First-principles data

According to LDA+U, PbCuF$_4$(0 1 0) surface (C2/m, monoclinic) (8.6 Å film) has an ionisation energy of 8.07 eV.

According to PBEsol, GaB$_4$As$_5$(1 0 0) surface (Imm2, orthorhombic) (3.5 Å film) has an ionisation energy of 5.46 eV.

According to r2SCAN, the (100) surface of La5PAs4 (Immm) (8.6 Å film) has an ionisation energy of 3.52 eV.

According to PBEsol+D3, MgHg$_2$Zn$_2$Te$_5$(1 0 0) surface (I-4m2, tetragonal) (8.9 Å film) has an ionisation energy of 5.17 eV.

At the r2SCAN level, SrMg$_2$H$_6$(10-11) surface (P-31m, trigonal) (10.0 Å film) shows an ionisation energy of 5.50 eV.

According to HSE06, InBP$_2$(11-20) surface (P3m1, trigonal) (9.0 Å film) has an ionisation energy of 5.14 eV.

According to HSE12s, a sheet of W2SeTe3 (Pmc21) (3 layers) (remark: doubtful) has an ionisation energy of 4.37 eV.

According to PBEsol+D3(BJ)+SOC, the (001) surface of GaAlP2 (P2/m) (19.4 Å film) has an ionisation energy of 4.74 eV.

According to HSE06, Rb$_2$PdP$_2$(1 0 0) surface (Cmcm, orthorhombic) (6.5 Å film) has an ionisation energy of 1.77 eV.

At the TASK level, an ultrathin sheet of SnZnSSe (P3m1, trigonal) (1 layer) (remark: doubtful) shows an ionisation energy of 5.86 eV.

According to HSE06@PBE, an ultrathin sheet of ordered Sb$_2$Se$_{0.5}$Te$_{2.5}$ has an ionisation energy of 5.01 eV.

According to HSE12, a thin film exposing the (100) face of Cs$_2$MoOF$_5$ (about 10 Å thick ({110} on the underlying cubic axes)) has an ionisation energy of 6.59 eV.

At the HSE06 level, K$_2$HOBr(1 0 0) surface (P2$_1$/m, monoclinic) (12.6 Å film) shows an ionisation energy of 5.56 eV.

According to optPBE-vdW, an ultrathin sheet of ordered ZrS$_{1.5}$Se$_{0.5}$ has an ionisation energy of 6.33 eV.

According to HISS+SOC, SrIn$_2$SnO$_6$(11-20) surface (R-3, rhombohedral) (5.5 Å film) has an ionisation energy of 7.63 eV.

According to HSE03, KNa$_2$VO$_4$(1 0 0) surface (I-42m, tetragonal) (11.5 Å film) has an ionisation energy of 6.91 eV.

According to PBEsol, a (1 0 0) slab of copper indium telluride (CuInTe$_2$) (Pmn2$_1$, orthorhombic) (8.8 Å film) has an ionisation energy of 4.66 eV.

According to HISS, Cd$_5$S$_3$SeTe(0 1 0) surface (Imm2, orthorhombic) (6.4 Å film) has an ionisation energy of 5.93 eV.

According to HSE06, a (0 1 0) slab of dithallium tritelluride (Tl$_2$Te$_3$) (C2/c, monoclinic) (6.5 Å film) has an ionisation energy of 4.85 eV.

According to HISS, NiTeO$_4$(1 1 0) surface (Imma, orthorhombic) (6.4 Å film) (remark: not the ground state) has an ionisation energy of 7.38 eV.

At the HISS level, Ga$_2$Al$_2$NP$_3$(0 1 0) surface (Cm, monoclinic) (9.1 Å film) shows an ionisation energy of 6.12 eV.

At the HLE17 level, a thin film exposing the (101) face of RbIF (about 8 Å thick (on the ordered crystal's own axes), with Cs for the outermost Rb) shows an ionisation energy of 5.43 eV.

According to r2SCAN+rVV10, MgPbS$_2$(11-20) surface (R-3m, rhombohedral) (3.9 Å film) has an ionisation energy of 5.61 eV.

At the PBEsol level, Ba$_3$In$_2$O$_4$S$_2$(1 0 1) surface (I4/mmm, tetragonal) (4.2 Å film) shows an ionisation energy of 4.92 eV.